TiTaPt6 (P4/mmm, tetragonal) by r²SCAN -> avg. Bader charge (Ti) 1.65 e, avg. Bader charge (Ta) 1.83 e, avg. Bader charge (Pt) -0.58 e
NbPdAl2 (P4/mmm, tetragonal) by r²SCAN -> avg. Bader charge (Nb) 0.06 e, avg. Bader charge (Pd) -1.86 e, avg. Bader charge (Al) 0.90 e
C14H18Fe (P-1, triclinic) by r2SCAN+rVV10 -> avg. Bader charge (Fe) 0.77 e, avg. Bader charge (C) -0.07 e, avg. Bader charge (H) 0.01 e
C10H26O6P2Sn (P-1, triclinic) by r2SCAN+rVV10 -> avg. Bader charge (Sn) 2.13 e, avg. Bader charge (H) -0.03 e, avg. Bader charge (C) 0.02 e, avg. Bader charge (P) 3.66 e, avg. Bader charge (O) -1.48 e
LiAg2AsS4 (I-42m, tetragonal) by r²SCAN -> avg. Bader charge (Li) 0.90 e, avg. Bader charge (Ag) 0.44 e, avg. Bader charge (As) 1.19 e, avg. Bader charge (S) -0.74 e
Rh4GeAs3 (Pm, monoclinic) by r²SCAN -> avg. Bader charge (Rh) -0.18 e, avg. Bader charge (Ge) 0.45 e, avg. Bader charge (As) 0.09 e
MgSb2H2F14 (Pnma, orthorhombic) by r²SCAN -> avg. Bader charge (Mg) 1.82 e, avg. Bader charge (Sb) 3.42 e, avg. Bader charge (H) 0.78 e, avg. Bader charge (F) -0.73 e
C10H12O8 (P-1, triclinic) by r2SCAN+rVV10 -> avg. Bader charge (C) 0.85 e, avg. Bader charge (H) 0.08 e, avg. Bader charge (O) -1.18 e
CuHgUI6 (C2, monoclinic) by r2SCAN+rVV10 -> avg. Bader charge (Cu) 0.42 e, avg. Bader charge (Hg) 0.40 e, avg. Bader charge (U) 1.89 e, avg. Bader charge (I) -0.45 e
Ca3Sn5 (Cmcm, orthorhombic) by r²SCAN -> avg. Bader charge (Ca) 1.36 e, avg. Bader charge (Sn) -0.81 e
CaFeF6 (P-1) by r2SCAN+U -> avg. Bader charge (Ca) 1.73 e, avg. Bader charge (Fe) 2.27 e, avg. Bader charge (F) -0.67 e
Cs3Sb2 (C2/c, monoclinic) by r2SCAN+rVV10 -> avg. Bader charge (Cs) 0.68 e, avg. Bader charge (Sb) -1.02 e